{"formula": "KLiSnN2", "sg": "P-4m2", "case": "-1% biaxial strain parallel to (100)", "xc": "DFT (PBEsol)", "E_strain [meV/atom]": 1.539, "avg. in-plane stress (+ = tension) [GPa]": -1.258}